DFT results

Compound & Space group & Case & Theory & Remark & Result \\
\hline
Li2CdSiS4 & I-4 & -3% uniaxial strain along [001], other dimensions held & r²SCAN & - & strain-induced change in total energy 3.883 meV/atom; uniaxial stress σ (positive in tension) -1.835 GPa \\
Si7C & #156 & +0.8% uniaxial strain parallel to [11-20] & PW91 & doubtful: it includes the strain energy of another functional's geometry & strain-induced change in total energy 0.373 meV/atom \\